DFT results

crystal & symmetry & system & functional & remark & result \\
\hline
lead zirconate titanate 50/50 & R3m & S$_{O}$, Wyckoff site 9b, coordinated by 1 Ti and 1 Zr at an average distance of 2.05 Å, under the growth conditions most favorable for the defect, Δμ_S = -0.92 eV and Δμ_O = -2.09 eV relative to the elements & r²SCAN with HSE06 band edges & an unsure finite-size correction; not checked against measurements & formation energy at the VBM for charge state +6 -5.16 eV \\
GeSi3 & P-4m2 & Ir on Si's site, an ordered alloy, on the 1c site with 4 Si neighbours at a mean 2.36 Å, in the growth that favours it most, with chemical potentials relative to the elements of -1.78 eV for Ir and 0 eV for Si & r²SCAN with HSE06 band edges & the defect may not keep this charge in a larger cell; not checked against measurements & formation energy at the VBM for charge state -2 4.50 eV \\